Simulation summary

At the HSE06 level, CrLiSe2 (11-20) in No. 164 (10.9 Å thin film) shows a specific surface energy of 0.82 J/m^2.
According to WC, CoMo5Ta6 (0 0 1) in No. 71 (6.7 Å thin film) (remark: doubtful: it includes the strain energy of another functional's geometry) has a specific surface energy of 3.28 J/m^2.
According to LDA, In2AuPd (1 1 0) in No. 123 (7.0 Å thin film) (remark: doubtful: it includes the strain energy of another functional's geometry) has a specific surface energy of 0.99 J/m^2.
At the r2SCAN level, Ni7W6 (10-11) in No. 166 (8.0 Å thin film) shows a specific surface energy of 3.22 J/m^2.
According to PBEsol, the (110) surface of ScPd2Ga in Fm-3m (20.0 Å film) has a specific surface energy of 1.35 J/m^2.
At the r2SCAN+rVV10 level, the (110) surface of ZrPbO4 in I41md (7.4 Å film) (remark: doubtful: it includes the strain energy of another functional's geometry) shows a specific surface energy of 1.41 J/m^2.
According to r2SCAN+D3(BJ)+SOC, BiCaKI6 (11-20) in No. 149 (15.8 Å thin film) (remark: doubtful: it includes the strain energy of another functional's geometry) has a specific surface energy of 0.24 J/m^2.
At the HSE06 level, MnBa2O4 (1 0 0) in No. 139 (9.8 Å thin film) (remark: not the ground state; doubtful: it includes the strain energy of another functional's geometry) shows a specific surface energy of 0.98 J/m^2.
According to MS0, Zn2BeTe3 (1 0 0) in No. 44 (8.4 Å thin film) (remark: doubtful: it includes the strain energy of another functional's geometry) has a specific surface energy of 0.33 J/m^2.
According to PBEsol, the (100) surface of ThIrSi3 in I4mm (4.2 Å film) has a specific surface energy of 1.57 J/m^2.
At the BLYP level, Al5AuIrLa (0 1 0) in No. 44 (11.0 Å thin film) (remark: doubtful: it includes the strain energy of another functional's geometry) shows a specific surface energy of 0.98 J/m^2.
According to r2SCAN, CdCuGd (10-10) in No. 189 (6.4 Å thin film) has a specific surface energy of 1.32 J/m^2.
At the r2SCAN+SOC level, Bi4AuPd (0 1 0) in No. 14 (10.2 Å thin film) (remark: doubtful: it includes the strain energy of another functional's geometry) shows a specific surface energy of 0.36 J/m^2.
According to SevenNet-l3i5 (machine-learned potential), V2Ti2C3N (11-20) in No. 166 (7.4 Å thin film) has a specific surface energy of 3.07 J/m^2.
At the MS-B86bl level, AlAu2Zr (10-10) in No. 194 (7.6 Å thin film) (remark: doubtful: it includes the strain energy of another functional's geometry) shows a specific surface energy of 1.76 J/m^2.
At the r2SCAN level, the (11-20) surface of CoNiCu2 in P3m1 (3.7 Å film) shows a specific surface energy of 2.14 J/m^2.
According to r2SCAN, TaMgN2 (1 0 1) in No. 141 (7.7 Å thin film) has a specific surface energy of 2.36 J/m^2.
At the HSE06 level, Al3CoSc2 (10-10) in No. 194 (9.1 Å thin film) (remark: doubtful: it includes the strain energy of another functional's geometry) shows a specific surface energy of 1.52 J/m^2.
At the HSE12s level, Fe2CaSi2 (1 0 1) in No. 139 (7.2 Å thin film) (remark: doubtful: it includes the strain energy of another functional's geometry) shows a specific surface energy of 1.51 J/m^2.
According to r2SCAN, PtCuSrGe2 (1 0 0) in No. 119 (10.7 Å thin film) has a specific surface energy of 0.96 J/m^2.
According to HSE06, KHSe3 (1 0 0) in No. 2 (6.3 Å thin film) (remark: doubtful: it includes the strain energy of another functional's geometry) has a specific surface energy of 0.10 J/m^2.
At the PET-OMat-S (machine-learned potential) level, the (10-10) surface of Fe2PtNi in R-3m (4.5 Å film) shows a specific surface energy of 1.95 J/m^2.
At the HSEsol+SOC level, AgYMg2 (1 1 0) in No. 216 (9.9 Å thin film) (remark: doubtful: it includes the strain energy of another functional's geometry) shows a specific surface energy of 0.99 J/m^2.
At the SevenNet-0 (machine-learned potential) level, Zr2O (0 0 1) in No. 136 (8.1 Å thin film) shows a specific surface energy of 1.41 J/m^2.
At the LDA level, La5Se4S (1 1 0) in No. 139 (12.0 Å thin film) (remark: doubtful: it includes the strain energy of another functional's geometry) shows a specific surface energy of 0.69 J/m^2.
According to SCAN+rVV10, Mo5V4 (1 0 0) in No. 139 (9.1 Å thin film) (remark: doubtful: it includes the strain energy of another functional's geometry) has a specific surface energy of 3.80 J/m^2.
At the r2SCAN level, NiPt2Ti3Si3 (11-20) in No. 156 (8.1 Å thin film) shows a specific surface energy of 2.31 J/m^2.
According to PET-OMat-S (machine-learned potential), SnZnY2 (0 1 0) in No. 11 (8.4 Å thin film) has a specific surface energy of 1.00 J/m^2.
At the HSE06 level, the (001) surface of AuZn in P213 (10.0 Å film) (remark: doubtful: it includes the strain energy of another functional's geometry) shows a specific surface energy of 0.87 J/m^2.
According to SevenNet-l3i5 (machine-learned potential), the (001) surface of RuCoSi2 in P21 (9.2 Å film) has a specific surface energy of 1.63 J/m^2.
At the PBEsol+D3 level, SnTe3 (1 0 0) in No. 129 (8.8 Å thin film) (remark: doubtful: it includes the strain energy of another functional's geometry) shows a specific surface energy of 0.56 J/m^2.
According to LDA, ZnCoRhMn (1 1 0) in No. 216 (6.1 Å thin film) (remark: doubtful: it includes the strain energy of another functional's geometry) has a specific surface energy of 2.67 J/m^2.